Calculated properties

Crystal, Symmetry, Case, Theory, Remark, Isotropic ¹¹⁵In hyperfine coupling a [MHz], Axial ¹¹⁵In hyperfine coupling b (A∥ = a + 2b) [MHz]
bixbyite indium(III) oxide, No. 206, "N_O center, charge +3, spin 1, about C1 symmetry, nucleus: In with 5 O at 2.09 to 2.19 Å, 3.43 Å from the atom with the most spin", PBEsol on HSE06 geometries, the isotropic part lacks core polarization, 0.47, 2.60